crystal	case	functional	remark	C_Q (e²qQ/h) of ¹⁷O [MHz]
InGaZnO4 in a low-density amorphous state at 4.75 g/cm³	O atom (bonded to 2 Ga and 1 Zn at 1.80 to 2.03 Å), defect-free, quenched sample 6	r²SCAN with semicore states	such values missed their lab check; a learned potential made the glass; the sign means little, as η is near 1	3.89